AM05 predicts that the (11-20) surface of GaBN2 (space group P3m1) (4.3 Å film) has an EA of 3.58 eV. DFT-PBEsol predicts that a (0 1 0) slab of orthorhombic ordered In0.75Ga0.25P0.75Sb0.25 (space group Amm2, No. 38) (12.5 Å thick film) has an EA of 4.32 eV. vdW-DF3-opt2 predicts that a (0 1 0) slab of orthorhombic KTlCdSnTe4 (space group I222, No. 23) (16.8 Å thick film) has an EA of 4.45 eV. DFT (r2SCAN) gives a (1 0 1) slab of anatase TiO2 (space group I41/amd, No. 141) (14.0 Å thick film) an EA of 4.98 eV. Experimentally, TiO2 (anatase, I41/amd) has an electron affinity of 4.2 eV. hybrid DFT (HSE06) predicts that a (0 1 0) slab of monoclinic Rb2Cu2ZrS4 (space group C2/m, No. 12) (3.8 Å thick film) has an EA of 1.56 eV. hybrid DFT (HSE06) predicts that a (11-20) slab of hexagonal RbCaCO3F (space group P-6m2, No. 187) (5.1 Å thick film) has an EA of 1.28 eV. WC predicts that the (110) surface of LiMgN (space group F-43m) (7.0 Å film) has an EA of 2.44 eV. r2SCAN+rVV10 predicts that the (001) surface of CoAsTe (space group P213) (14.8 Å film) has an EA of 4.66 eV.